Crystal  Symmetry  Functional  Remark  Bulk modulus B0 [GPa]
monoclinic Ru2Pt2PdMn2Ni  C2/m, monoclinic  r²SCAN  doubtful  203
monoclinic TaNb3Pt2Si4  Cm, monoclinic  PET-OMat-S (machine-learned potential)  -  203
Sn2Cd3Se2Te3  C2/m  PET-OMAD-S (machine-learned potential)  -  51
trigonal PbSi5Ge6  P3m1, trigonal  PET-OMat-S (machine-learned potential)  -  62